First-principles data

Compound & System & Functional & Remark & Electric quadrupole coupling constant C_Q of the O-17 nucleus [MHz] \\
\hline
In-Ga-Zn oxide (amorphous, 1:2:1 metal atomic ratio) & O atom (bonded to 2 In and 1 Ga; 2.96 Å from the defect) at an O vacancy (charge 0; the missing O was bonded to 1 In and 2 Ga; nearest metals In at 1.6 Å, Ga at 1.7 Å, Ga at 2.1 Å, Ga at 3.5 Å and Ga at 3.7 Å) & HSE06 on r2SCAN geometries & such values missed their lab check; a learned potential made the glass & 5.34 \\